| formula | space group | case | functional | remark | result |
|---|---|---|---|---|---|
| Na₃CuI₄ | Pmn2₁ | - | r2SCAN meta-GGA | - | bulk modulus K 15 GPa |
| ScCu₃Al₂ | P6₃/mmc | - | r2SCAN meta-GGA | - | formation enthalpy -0.37 eV per atom |
| CsGeI3 | R3m | - | r2SCAN+rVV10 | - | bulk modulus K 14 GPa |
| (310)-oriented ScTeSe₄ surface | C2/m | - | r2SCAN+rVV10 | - | surface energy γ 0.19 J/m² |
| CsMgCl₃ (caesium magnesium chloride) | P6₃/mmc | - | r2SCAN+rVV10 | - | shear modulus 10 GPa; modulus of elasticity 26 GPa |
| Mg₄HgS₅ | R3m | - | HSE06 hybrid DFT | - | theoretical lowest direct bandgap 2.32 eV; theoretical E_g^SOC 2.31 eV |
| Ir₃Cu | P4/mmm | slab: large | r2SCAN meta-GGA | - | H₂O adsorption energy using the regularized-restored SCAN (r²SCAN) functional -0.56 eV |
| Fe2VSe3 | Cmcm | (113) surface, slab: large | r2SCAN meta-GGA | - | meta-GGA (r2SCAN) adsorption energy for *F -0.993 eV |
| ScNb3C4 | Cmmm | - | r2SCAN meta-GGA | - | elongation of the equilibrium morphology 1.03; Wulff shape flatness 1.01; area-weighted mean surface energy from the Wulff construction 1.544 J/m²; 5 nm particle formation energy -0.566 eV per atom; degree of sphericity of the equilibrium crystal habit 0.81 |
| (100)-oriented Ni₃InN surface | Pm3̄m | - | r2SCAN meta-GGA | - | E_ad (intact N₂, r2SCAN) -0.52 eV |
| GaZr₃₁N₃₂ | Pm3̄m | - | r2SCAN meta-GGA | - | volume 12.0 Å³ per atom |
| Cs₂AgTaSe₄ | Fddd | - | r2SCAN meta-GGA | - | electronic part of the relative permittivity at the r²SCAN level 4.00 |
| TmMoO4 | P-1 | (1-21) surface | r2SCAN meta-GGA | perhaps lowered by a distortion | surface energy γ 1.28 J/m² |
| CuPt2S4 | Fd-3m | no spin | HSE06 hybrid DFT | - | theoretical electronic band gap 0.00 eV |
| TbFeAl | Amm2 | - | r2SCAN meta-GGA | - | volume 18.6 Å³ per atom |
| fergusonite lanthanum orthoniobate | - | - | HSE06 hybrid DFT | - | minimum vertical separation between the two lowest conduction bands near the CBM (HSE06, up to 5 eV) 0.12 eV |